Computed values

Within a mean-field microkinetic model on RPBE//rev-vdW-DF2 (worse than guessing on published processes), thermal ALD of Ru on Ru(10-11) from Ru(2,3-dimethylbutadiene)(CO)3, followed by H2O (doses: 10 Pa for 2 s then 100 Pa for 10 s, with 5 s purges, dmbd: 2,3-dimethylbutadiene) (remark: this model missed its lab check; the precursor already loosens a ligand as it lands; the model has no sink for the precursor's carbon, so any that stays limits growth; self-limited growth) is found to have a net Ru growth per cycle (400 °C) of 0.51 atoms/nm².